ordered LaTe0.75S0.25 in R-3m, neutral missing S atom, 32-atom cell, chemical potentials of the pure elements by HSE (remark: doubtful: it includes the strain energy of another functional's geometry) → defect formation enthalpy ΔHf 5.02 eV
RhCoZnGa in F-43m, neutral Ga antisite on the Rh site, 32-atom cell, chemical potentials of the pure elements by HSE (remark: doubtful: it includes the strain energy of another functional's geometry) → defect formation enthalpy ΔHf 1.80 eV
Sr2Bi2O2Te3 in C2/m, neutral Bi-on-Sr antisite, 27-atom cell, from the pure elements by GGA-PBEsol → defect formation enthalpy ΔHf 4.39 eV
Mo3Ru2Ni in P-6m2, neutral missing Mo atom (next to 6 Mo, 3 Ni and 3 Ru), 54-atom cell, chemical potentials of the pure elements by GGA-PBEsol (remark: doubtful) → defect formation enthalpy ΔHf 2.37 eV
Nb12Al3Sn in Pmmm, neutral missing Nb atom (site 2 of 5), 32-atom cell, chemical potentials of the pure elements by PET-OMAD-S (machine-learned potential) → defect formation enthalpy ΔHf 2.00 eV
monoclinic Rb2KYF6, neutral missing F atom (site 2 of 3), 40-atom cell, chemical potentials of the pure elements by r²SCAN → defect formation enthalpy ΔHf 6.68 eV
Sc5PtPd2 in Fmmm, neutral Sc antisite on the Pt site, 32-atom cell, chemical potentials of the pure elements by SOGGA11 (remark: doubtful: it includes the strain energy of another functional's geometry) → defect formation enthalpy ΔHf 4.18 eV
Rb3NbSeTe3 in R3m, neutral Se antisite on the Te site, 32-atom cell, chemical potentials of the pure elements by AM05 (remark: doubtful: it includes the strain energy of another functional's geometry) → defect formation enthalpy ΔHf -0.63 eV
WMoS2Te2, neutral missing S atom (next to 2 Mo and 1 W) in a sheet, 36-atom cell, chemical potentials of the pure elements by PET-OMat-S (machine-learned potential) → defect formation enthalpy ΔHf 3.34 eV
SrCuGe in P4/nmm, neutral interstitial Ge, 24-atom cell, chemical potentials of the pure elements by HSE (remark: doubtful: it includes the strain energy of another functional's geometry) → defect formation enthalpy ΔHf 1.44 eV
Hf2TaMoSi2 in Pmn2_1, neutral missing Hf atom (9-fold site), 24-atom cell, chemical potentials of the pure elements by r²SCAN+D3(BJ) → defect formation enthalpy ΔHf 5.38 eV
V5Pd7 in C2/m, neutral Pd antisite on the vanadium site (next to 8 Pd and 4 V), 36-atom supercell, V-rich conditions by r²SCAN (remark: doubtful) → defect formation enthalpy ΔHf -0.93 eV
NbTi3Si3Ge in Pm, neutral missing Si atom (site 2 of 3), 32-atom cell, chemical potentials of the pure elements by PET-OMat-S (machine-learned potential) → defect formation enthalpy ΔHf 2.05 eV
Co3Ni5 in Pmm2, neutral missing Co atom (site 1 of 3), 32-atom supercell, Co-rich conditions by GGA-PBEsol → defect formation enthalpy ΔHf 1.83 eV
MgLaSn in P4/nmm, neutral Mg antisite on the Sn site, 24-atom cell, chemical potentials of the pure elements by SevenNet-0 (machine-learned potential) → defect formation enthalpy ΔHf 1.84 eV
CaAu6Zn6 in C2/m, neutral missing Zn atom (site 1 of 2), 26-atom cell, chemical potentials of the pure elements by r²SCAN → defect formation enthalpy ΔHf 0.86 eV
MnVSe3 in Pm, neutral missing Se atom (next to 3 Mn and 1 V), 30-atom cell, chemical potentials of the pure elements by r²SCAN (remark: doubtful: it includes the strain energy of another functional's geometry) → defect formation enthalpy ΔHf 1.49 eV
SnPt3SSe7 in P3m1, neutral missing Se atom (site 4 of 7), 36-atom cell, chemical potentials of the pure elements by rVV10 → defect formation enthalpy ΔHf 1.75 eV
MgAu8Al2 in P-1, neutral Al antisite on the Au site (13-fold site), 33-atom cell, chemical potentials of the pure elements by SevenNet-l3i5 (machine-learned potential) → defect formation enthalpy ΔHf -0.45 eV
Mo2SSe2Te in R3m, neutral Mo antisite on the Te site, 24-atom cell, chemical potentials of the pure elements by LDA (remark: doubtful: it includes the strain energy of another functional's geometry) → defect formation enthalpy ΔHf 4.38 eV
ordered InP0.5Sb0.5 in P3m1, neutral missing P atom (site 1 of 3), 36-atom cell, chemical potentials of the pure elements by LDA (remark: doubtful: it includes the strain energy of another functional's geometry) → defect formation enthalpy ΔHf 1.89 eV
LaGa6Al in P4/mmm, neutral missing Al atom, 32-atom cell, chemical potentials of the pure elements by MACE-MPA-0 (machine-learned potential) → defect formation enthalpy ΔHf 0.11 eV
Sc6SnSe5 in C2/m, neutral Sn-on-Se antisite (site 1 of 3), 36-atom cell, from the pure elements by r²SCAN → defect formation enthalpy ΔHf 2.20 eV
MgNbPt2 in P4/mmm, neutral Nb antisite on the Mg site, 32-atom cell, chemical potentials of the pure elements by r²SCAN+SOC (remark: doubtful: it includes the strain energy of another functional's geometry) → defect formation enthalpy ΔHf 1.52 eV